Calculated properties

With LDA, we obtain for HfVS2Te2 (space group #10) (remark: doubtful: it includes the strain energy of another functional's geometry) a heat of formation of -0.87 eV per atom.

Calculations on Zr2CrTiMn2 (space group #63) with PET-OMat-S (machine-learned potential) yield a heat of formation of -0.15 eV per atom.

With PBEsol, we obtain for CePd2In8 (space group #12) a heat of formation of -0.32 eV per atom.

With optB88-vdW, we obtain for Pt2S3Se (space group #8) (remark: doubtful: it includes the strain energy of another functional's geometry) a heat of formation of -0.46 eV per atom.